HSE06 gives trigonal W$_2$MoVTe$_8$ in P3m1 (-0.75% (0001) biaxial strain) a theoretical band gap of 0.57 eV.

HSE12 gives orthorhombic Ni$_2$MnFe in Pmmm a theoretical band gap of 0.00 eV.

SG4 gives orthorhombic Ti$_2$Pd$_2$AlSb in Ama2 (under 2.5 GPa) a volume per atom of 18.0 Å3/atom.

PBEsol gives triclinic MnFeAu$_4$Pd$_3$ in P$\bar{1}$ (P$\bar{1}$ ordering, 100% unlike pairs) a formation energy per atom of -0.09 eV per atom.